First-principles data

At the GAM level, a slab model of the (010) surface of Al<sub>4</sub>AuBa<sub>2</sub>Pt (roughly 8 angstroms thick, using the ordered phase's crystallographic axes, outermost aluminum atoms replaced by gallium) shows a work function of 3.53 eV.